Compound  Symmetry  Functional  Result
monoclinic K2Cr2USe6  C2/m  r2SCAN+rVV10 shifted to the HSE06 gap  n (λ = 589 nm, E nearly ⊥ ab) 2.34; 589 nm refractive index along an indicatrix axis inclined at 3° to a 2.75; RI at 589 nm (along b) 2.99
delafossite AgCrO2  -  r2SCAN+U shifted to the HSE06 gap  real part of the refractive index at 589 nm with the electric field perpendicular to c 2.57; refractive index n in the crystallographic c direction at λ = 589 nm 2.48